DFT results

Calculations on a neutral Se antisite on the Sb site (site 1 of 3) in a sheet of ScSb3Se2Te4 (20-atom supercell, referenced to the pure elements) with GGA-PBE yield a formation enthalpy of 0.90 eV.